Computed values

1. an N vacancy near the interface of SiO2 on the polar faces of GaN, 5.9 Å into the GaN from interface 2, the N face, (000-1), of GaN against SiO2: TASK (remark: one site in one model; shallow levels aren't counted) stable charge with the Fermi level at the VBM of GaN 3 e, stable charge with the Fermi level at the CBM of GaN -1 e